First-principles data

bare W(110), reaction [C4H9S]* + MoO2Br2 → Br* + [C4H9S]MoO2Br* at a full inhibitor layer of butanethiol (bound by BuSH → C4H9S* + ½ H2; 6.1 per nm²), less one molecule per cell,, 1.48 nm² cell, gas at 10 Pa / transition-state theory on rev-vdW-DF2//r2SCAN+rVV10 (remark: not checked against measurements; from a constrained structure, not a true saddle; the reference layer relaxed to a lower form; the top may be a constrained point on the way into the layer; with estimated vibrations) / log10 of the rate constant of the reverse reaction in s⁻¹ at 400 °C: -10.2 / log10 of the reaction probability at 400 °C: -5.1
aminated monoclinic HfO2(001), with 3.8 bridging NH2 and 3.8 bridging OH per nm², reaction N-H* + RuO4 → N-RuO3(OH)* (with one of the surface's N pulled off it and onto the Ru in the product's settled form), 1.06 nm² cell, gas at 10 Pa / transition-state theory on rev-vdW-DF2//r2SCAN+rVV10 (remark: this method missed its lab check on sticking probabilities; the slab has a lower form) / log10 of the rate constant of the reverse reaction in s⁻¹ at 250 °C: -1.0
clean Ru(10-10), reaction MoCl5 → MoCl4* + Cl*, 10 Pa gas pressure, 0.92 nm² cell / transition-state theory on optB88-vdW//r2SCAN+rVV10 (remark: r2SCAN+rVV10 missed its lab check on sticking probabilities; r2SCAN+rVV10's magnetism here may be an artefact) / log10 of the rate constant of the reverse reaction in s⁻¹ at 250 °C: 4.9
bare Cu(111), reaction HfCp2Me2 → Hf(C5H5)2Me* + Me* (HfCp2Me2 = bis(cyclopentadienyl)dimethylhafnium) at a full inhibitor layer of 3-hexyne (bound by hexyne → C6H9* + ½ H2; 2.7 per nm²), 1.48 nm² cell, gas at 10 Pa / transition-state theory on rev-vdW-DF2//r2SCAN+rVV10 (remark: not checked against measurements; a product has no bond to the surface, and might desorb; from a constrained structure, not a true saddle; the inhibitors move aside, over an unknown barrier; with estimated vibrations) / log10 of the rate constant of the reverse reaction in s⁻¹ at 250 °C: 11.6
clean TiN(100), reaction Mo(CO)6 → Mo(CO)5* + CO* at a full inhibitor layer of benzotriazole (bound by benzotriazole → C6H4N3* + ½ H2; 5.0 per nm²), less one molecule per cell,, 10 Pa gas pressure, 1.78 nm² cell / transition-state theory on optB88-vdW//r2SCAN+rVV10 (remark: not checked against measurements; a higher saddle may lie on the way; a structure isn't fully relaxed; with estimated vibrations) / log10 of the rate constant of the reverse reaction in s⁻¹ at 250 °C: -1.9
amorphous Al₂O₃ surface bearing 7.2 OH groups per nm², reaction O-H* + SiMe2(NMe2)2 → O-SiMe2(NMe2)* + HNMe2 (SiMe2(NMe2)2 = bis(dimethylamino)dimethylsilane), 10 Pa gas pressure, 1.11 nm² cell / transition-state theory on optB88-vdW//r2SCAN+rVV10 (remark: r2SCAN+rVV10 missed its lab check on sticking probabilities; one patch of a glass that a learned potential made; the slab has a lower form) / log10 of the rate constant of the reverse reaction in s⁻¹ at 250 °C: 3.0
Mo(110) + (2×1)-O(3-fold hollow) at θ = 1/2, reaction HfCp(NMe2)3 → C11H22HfN3* + H* (by C-H scission, on the surface's metal atoms; HfCp(NMe2)3 = (cyclopentadienyl)tris(dimethylamido)hafnium), 10 Pa gas pressure, 1.12 nm² cell / transition-state theory on r2SCAN+rVV10 (remark: this method missed its lab check on sticking probabilities; a lower path may exist; other bonds change too; with estimated vibrations) / log10 of the rate constant of the reverse reaction in s⁻¹ at 250 °C: -3.2 / log10 of the reaction probability at 250 °C: 0.0